DFT results

According to r2SCAN+rVV10, GaYTe2 (space group R-3m) has a 5p orbital population per Te atom (occupied states) of 4.5 and an occupied Te 5p band centre relative to EF of -3.47 eV.
According to DFT-r2SCAN, LaNiCuGa2 (space group P4/nmm) has a plasma frequency of 4.32 eV, a r.m.s. Fermi speed of 4.10 ×10⁵ m/s, a ρλ of 12.0 ×10⁻¹⁶ Ω m², a minimum plasma energy ħω_p of 3.25 eV, a largest principal plasma frequency of 4.76 eV and a resistivity scaling figure of merit ρλ for the best axis of 9.70 ×10⁻¹⁶ Ω m².
At the r2SCAN+rVV10 level, CH3KN2O (space group Pbca) shows a 2p orbital population per N atom (occupied states) of 4.2, a nitrogen 2p band centre (filled states only, valence band top at zero) of -3.69 eV, a 1s orbital population per H atom (occupied states) of 0.5 and a hydrogen 1s band centre (filled states only, valence band top at zero) of -7.22 eV.
According to r2SCAN+rVV10, C18H15Cl3N2Zn (space group P-1) has a calculated smallest direct gap of 2.51 eV.
At the r2SCAN+U level, CoCu2Rb3F9 (space group Cm) shows an electron effective mass mn* (density of states) of 4.1 m0, a conduction band effective density of states Nc at 300 K of 2e+20 cm^-3, an energy of the next same-spin conduction band above the lowest conduction band of 0.48 eV, an energy separation to the opposite-spin conduction band minimum of 2.66 eV, a hole mass of 3.2 m0 and a m*_DOS,h of 2.9 m0.
According to r2SCAN+rVV10, ScLaTe3 (space group Pnma) has a first-order pressure coefficient of the electronic gap of -32.4 meV/GPa, a calculated band gap volume deformation potential of 1.60 eV, a calculated derivative of the smallest direct gap with respect to ln V of 1.60 eV and a bulk modulus −V(∂P/∂V) of 49.3 GPa.
At the r2SCAN+U+rVV10 level, MnN2H6I2 (space group C2/m) shows a hole effective mass at 2 degrees from the direction perpendicular to the ab plane of 1.2 m0, a hole effective mass along b of 2.3 m0 and a hole eff. mass (2° from a) of 5.8 m0.
At the DFT-r2SCAN level, AuPd2Mg3La3 (space group P-62m) shows a plasma frequency of 3.32 eV, a r.m.s. Fermi speed of 3.96 ×10⁵ m/s, a ρλ of 18.9 ×10⁻¹⁶ Ω m², a minimum plasma energy ħω_p of 2.75 eV, a largest principal plasma frequency of 4.23 eV and a resistivity scaling figure of merit ρλ for the best axis of 12.2 ×10⁻¹⁶ Ω m².